Computed values

At the PBE level, CoZnSe2 in Cm, no. 8 shows a magnetic moment per atom of 0.00 μB per atom. At the LDA level, W2TeO9 in Cmmm (+1.5% shear strain between [100] and [001]) (remark: doubtful) shows an electron band mass of 0.24 m_e. According to LDA, LuOCl in P4/nmm (on the lattice of LaOCl) has a lowest ω_opt(Γ) (< 0 if imaginary) of -61.83 cm⁻¹, a mean electronic dielectric constant ε_∞ of 4.330, a zero-frequency electronic refractive index (directional average) of 2.081 and a double refraction (n_e − n_o) of -0.092. According to WC, Ti3CN in R-3, no. 148 (keeping the Zr3CN lattice) has a density of electronic states g(E) within roughly 0.2 eV on either side of the Fermi level of 0.850 states/eV per atom. At the PET-OMAD-S (machine-learned potential) level, wurtzite AlSb ((0001) in-plane biaxial strain of -3%) shows an energy difference ΔE with respect to the unstrained lattice of 18.54 meV/atom and an average in-plane normal stress (+ tensile, − compressive) of -3.625 GPa. According to PET-MAD-S 1.6+D3(BJ) (machine-learned potential), ordered Ga0.75Al0.25N in P-43m, no. 215 has a mean atomic volume of 11.0 Å³ per atom. According to revTPSS, Au2AgSn2 in I41/amd, no. 141 has a density of electronic states g(E) within roughly 0.2 eV on either side of the Fermi level of 0.341 states/eV per atom. At the PBEsol level, PbVNSb in P3m1, no. 156 shows a magnetic moment per atom of 0.30 μB per atom. At the PBE level, Y5Ni19B6 in P6/mmm, no. 191 shows a magnetic moment per atom of 0.00 μB per atom. According to PBEsol, ZrSi5C3Ge3 in P3m1 has a volumetric mass density of 4.580 g/cc, a nearest-neighbor distance averaged over all atoms of 2.154 Å, an a of 3.057 Å, a lattice parameter c of 21.76 Å and an average distance from the Zr site to its 10 nearest neighbors of 2.972 Å. According to RPBE, a sheet of In2SbF has an electron band mass of 0.05 m_e. According to r2SCAN, monoclinic Na2CO3 (under biaxial strain of +2% in the (010) plane, other dimensions fixed) has an energy difference ΔE with respect to the unstrained lattice of 2.905 meV/atom and an average in-plane normal stress (+ tensile, − compressive) of 2.209 GPa. According to CHGNet 0.3.0 (machine-learned potential), GeSi5 in Imm2, no. 44 has a mean atomic volume of 21.0 Å³ per atom. According to r²SCAN+rVV10, Pb2ZrTiO6 in I4/m, no. 87 has a hole conductivity effective mass (directional harmonic mean) of 0.663 m_e. At the MACE-MPA-0 (machine-learned potential) level, CsCl-type TiRu (under biaxial strain of +3.6% in the (111) plane, other dimensions fixed) shows an energy difference ΔE with respect to the unstrained lattice of 52.06 meV/atom and an average in-plane normal stress (+ tensile, − compressive) of 14.24 GPa. At the PBE level, rock-salt HfN in Fm-3m (remark: doubtful: it includes the strain energy of another functional's geometry) shows a ΔH_f of -1.69 eV atom⁻¹. As measured, HfN (Fm-3m) has a formation enthalpy of -1.914 eV/atom (NaCl type). According to PBEsol, B20 CoSi (ε_[001] = -3%, uniaxial) has an energy difference ΔE with respect to the unstrained lattice of 10.59 meV/atom and a uniaxial stress σ (positive in tension) of -10.77 GPa. At the LDA level, MgPbO2 in P4mm, no. 99 (remark: doubtful) shows a hole conductivity effective mass (directional harmonic mean) of 1.207 m_e. According to LDA, Mo2IrCo in P3m1 has a magnetic moment per atom of 0.14 μB per atom. At the PBE level, RuIr3O8 in R-3 (-2.4% biaxial strain in the (0001) plane) shows an energy difference ΔE with respect to the unstrained lattice of 21.68 meV/atom and an average in-plane normal stress (+ tensile, − compressive) of -14.97 GPa. According to PBEsol, Fe2CoPt2Ir3 in Pmm2 has an a of 3.708 Å, a lattice constant b of 3.798 Å, a lattice parameter c of 7.523 Å, a volumetric mass density of 17.82 g/cc, a nearest-neighbor distance averaged over all atoms of 2.607 Å and a min. Fe–1NN distance of 2.575 Å. At the LDA level, ZrSe2 in P-3m1, no. 164 shows a lowest ω_opt(Γ) (< 0 if imaginary) of 119.4 cm⁻¹. At the rev-vdW-DF2 level, an ultrathin sheet of GeSc2SeTe3 shows an a of 4.017 Å, a nearest-neighbor distance averaged over all atoms of 2.785 Å, an out-of-plane distance between the outermost atoms of 11.02 Å, a min. Te–1NN distance of 2.778 Å and a longest Te–X distance (X = first-shell neighbor) of 3.027 Å. At the r2SCAN level, NbWCo4 in F-43m, no. 216 (remark: doubtful) shows a mean atomic volume of 12.6 Å³ per atom.